First-principles data

Crystal; Space group; System; Theory; Remark; Result
3C-GaP; -; Ti_Ga center, charge 0, spin 1/2, about D2 symmetry, nucleus: Ga with 4 P at 2.35 to 2.36 Å, 3.89 Å from the atom with the most spin, mean of 4 alike; PBEsol on HSE06 geometries; another electronic state than HSE06's; atomic spin population (Voronoi partitioning) 0.012 electrons
diamond-cubic Ge; Fd-3m, no. 227; Cu_Ge center, at the measured lattice, charge 0, spin 1/2, about Cs symmetry, nucleus: Ge with 4 Ge at 2.45 to 2.46 Å, 6.17 Å from the atom with the most spin, mean of 2 alike; PBEsol on HSE06 geometries; "probably depends on the cell's size; sensitive to the k-mesh"; atomic spin population (Voronoi partitioning) 0.025 electrons
3C-SiC; F-43m, no. 216; Cu_Si center, 3C polytype, charge 0, spin 3/2, about Td symmetry, nucleus: Si with 4 C at 1.86 to 1.89 Å, 3.09 Å from the atom with the most spin, mean of 12 alike; PBEsol on HSE06 geometries; -; atomic spin population (Voronoi partitioning) 0.017 electrons
monoclinic ZrO2; P21/c; S on O's site, charge -1, spin 1/2, on the O site with 3 Zr at a mean 2.09 Å, about C1 symmetry, nucleus: Zr with 7 O at 2.06 to 2.30 Å, 5.63 Å from the atom with the most spin; HSE06; -; "atomic spin population (Voronoi partitioning) 0.005 electrons; l = 0 projected spin population in the atom's PAW sphere 0.001 electrons; N_d↑ − N_d↓ in the atom's PAW sphere 0.004 electrons"
monoclinic HfO2; P21/c, no. 14; Sc_Hf-Lu_Hf, charge -1, spin 1/2, about C1 symmetry, nucleus: Sc with 7 O at 2.06 to 2.25 Å, part of the defect, 2.1 Å from the atom with the most spin; HSE06; this charge is never the stable one; "atomic spin population (Voronoi partitioning) -0.012 electrons; l = 0 projected spin population in the atom's PAW sphere -0.002 electrons; l = 1 component of the spin population in the atom's PAW sphere -0.003 electrons; N_d↑ − N_d↓ in the atom's PAW sphere -0.014 electrons"
cubic Y2O3; Ia-3, no. 206; Bi_Y center, charge +1, spin 1/2, on the Y site with 6 O at a mean 2.28 Å, about S6 symmetry, nucleus: Y with 6 O at 2.24 to 2.33 Å, 4.03 Å from the atom with the most spin, mean of 6 alike; HSE06; this charge is never the stable one; "atomic spin population (Voronoi partitioning) 0.002 electrons; l = 1 component of the spin population in the atom's PAW sphere 0.001 electrons; N_d↑ − N_d↓ in the atom's PAW sphere 0.001 electrons"
β-Ga2O3; C2/m, no. 12; Li_Ga-Fe_Ga, charge -2, spin 5/2, on the Ga site with 6 O at a mean 2.00 Å and the Ga site with 6 O at a mean 2.00 Å, about C1 symmetry, nucleus: Fe with 6 O at 1.86 to 2.24 Å, part of the defect and with the most spin; PBEsol on HSE06 geometries; -; atomic spin population (Voronoi partitioning) 4.017 electrons
α-Al2O3; R-3c, no. 167; Si_Al-Ge_Al, charge -1, spin 1/2, about C3 symmetry, nucleus: Si with 6 O at 1.77 to 1.87 Å, part of the defect, 3.29 Å from the atom with the most spin; HSE06; this charge is never the stable one; "atomic spin population (Voronoi partitioning) -0.001 electrons; l = 1 component of the spin population in the atom's PAW sphere -0.001 electrons"
β-Si3N4; P63/m; vanadium (V, which isn't a vacancy) on Si's site, charge -2, spin 3/2, about Cs symmetry, nucleus: Si with 4 N at 1.64 to 1.75 Å, 3.14 Å from the atom with the most spin; PBEsol on HSE06 geometries; -; atomic spin population (Voronoi partitioning) 0.025 electrons
wurtzite GaN; -; Pd_Ga center, charge 0, spin 3/2, about C3v symmetry, nucleus: Ga with 4 N at 1.93 to 1.95 Å, 3.2 Å from the atom with the most spin, mean of 3 alike; PBEsol on HSE06 geometries; -; atomic spin population (Voronoi partitioning) 0.008 electrons
α-quartz SiO2; P3221; Al on Si's site next to Sn on Si's site, charge +1, spin 1, about C1 symmetry, nucleus: Si with 4 O at 1.59 to 1.68 Å, 4.39 Å from the atom with the most spin; HSE06; HSE06, which gave the structure, may spread the hole too far; "atomic spin population (Voronoi partitioning) -0.015 electrons; l = 0 projected spin population in the atom's PAW sphere -0.003 electrons; l = 1 component of the spin population in the atom's PAW sphere -0.010 electrons; N_d↑ − N_d↓ in the atom's PAW sphere -0.005 electrons"
HfZrO4; Pc; Mn on Hf's site, polar orthorhombic phase, Hf and Zr in alternate (001) planes, charge -1, spin 2, about C1 symmetry, nucleus: Hf with 7 O at 2.04 to 2.28 Å, 3.69 Å from the atom with the most spin, mean of 2 alike; PBEsol on HSE06 geometries; -; atomic spin population (Voronoi partitioning) 0.004 electrons
rutile TiO2; -; Os_Ti center, charge 0, spin 1, about D2h symmetry, nucleus: Os with 6 O at 1.95 to 2.01 Å, part of the defect and with the most spin; DD-PBE0 on HSE06 geometries; -; atomic spin population (Voronoi partitioning) 1.371 electrons
diamond cubic Si; -; Te_Si-Bi_Si, charge 0, spin 1/2, about C3v symmetry, nucleus: Si with 4 Si at 2.36 Å, 4.48 Å from the atom with the most spin, mean of 3 alike, the higher in isotropic coupling's size of 2 such; r2SCAN on HSE06 geometries; probably depends on the cell's size; atomic spin population (Voronoi partitioning) 0.002 electrons
cubic diamond (C); -; Si_C-S_C, charge -1, spin 1/2, about Cs symmetry, nucleus: Si with 3 C at 1.72 to 1.73 Å and 1 S at 1.93 Å, part of the defect, 2.73 Å from the atom with the most spin; PBEsol on HSE06 geometries; -; atomic spin population (Voronoi partitioning) 0.012 electrons
ZrSiO4; I41/amd; F on O's site next to N on O's site, charge -1, spin 1/2, about Cs symmetry, nucleus: O with 1 Si at 1.61 Å and 2 Zr at 2.19 to 2.21 Å, 2.21 Å from the atom with the most spin, mean of 2 alike; r2SCAN on HSE06 geometries; this charge is never the stable one; atomic spin population (Voronoi partitioning) 0.034 electrons